Task: estimate the r2SCAN meta-GGA result for Mg5AgIn (P4/mmm, #123).
Answer: states at the Fermi level 0.34 per eV per atom

Q: What does r2SCAN meta-GGA give for HfTi2Ni3PdAs4 (Pm, #6)?
A: The states at the Fermi level is 0.18 per eV per atom.

Q: What does r2SCAN meta-GGA give for Sc2ZrInB (P4/mmm)?
A: The states at the Fermi level is 0.24 per eV per atom.

Q: What does r2SCAN meta-GGA give for NaPdH3 (Pm-3m)?
A: The states at the Fermi level is 0.12 per eV per atom.

Task: estimate the r2SCAN meta-GGA result for BaSrF2 (R-3m, #166).
Answer: states at the Fermi level 0.21 per eV per atom

Q: What does r2SCAN meta-GGA give for Nb6CoAl (Pm-3, #200)?
A: The states at the Fermi level is 1.00 per eV per atom.

Task: estimate the r2SCAN meta-GGA result for Cr2Ni9Sn (P4/mmm, #123).
Answer: states at the Fermi level 0.97 per eV per atom

Task: estimate the r2SCAN meta-GGA result for Zr3Cu2Si4 (C2/m, #12).
Answer: states at the Fermi level 0.21 per eV per atom